DFT results

Q: What does transition-state theory on r2SCAN+rVV10 (no better than guessing on published processes) give for the initial uptake of (1-ethyl-1,4-cyclohexadiene)(ethylbenzene)ruthenium with no inhibitor on amorphous MoO3 with 4.1 OH per nm² (a model of molybdenum's native oxide) versus amorphous SiO2 with 4.1 OH per nm² (precursor at 10 Pa) (remark: this method missed its lab check on sticking probabilities; first steps on ideal surfaces, not a film's selectivity; one patch of a glass that a learned potential made; the limits are for a further step that takes 1 s or no time; the reference surface relaxed to a lower form; the slab has a lower form; this approach missed its lab check on selectivity; uptake on SiO2 is rough; uptake on oxidised Mo may be too high)?
A: The lower limit of log10 of the uptake rate on oxidised Mo over that on SiO2 (150 °C) is 0.0, the lower limit of log10 of the uptake rate on oxidised Mo over that on SiO2 (250 °C) is 0.2, the lower limit of log10 of the uptake rate on oxidised Mo over that on SiO2 (350 °C) is 0.9, the upper limit of log10 of the uptake rate on oxidised Mo over that on SiO2 (150 °C) is 4.4, the upper limit of log10 of the uptake rate on oxidised Mo over that on SiO2 (250 °C) is 7.4 and the upper limit of log10 of the uptake rate on oxidised Mo over that on SiO2 (350 °C) is 8.5.